DFT results

HSE06 gives CaMnAsH [R-3m] a calculated Eg of 1.06 eV.